Computed values

r2SCAN run on tetragonal InRh₅Mg₂B₂ (space group P4/mbm) finished: mean Mg Bader volume = 5.6 Å³, mean Rh Bader volume = 18.8 Å³, mean In Bader volume = 15.0 Å³, mean B Bader volume = 7.3 Å³
r2SCAN run on monoclinic AgPd₂Y₈ (space group C2/m) finished: paramagnetic Curie temperature θ_p = 40 K